## Ta2Nb4C3N3 (#7), m/n superlattice, m = 2, n = 2
MACE-MPA-0 (machine-learned potential) results
volume: 11.3 Å³ per atom

## TaTiCo4Al2 (#123), m/n superlattice, m = 2, n = 2
PBE results
volume: 12.7 Å³ per atom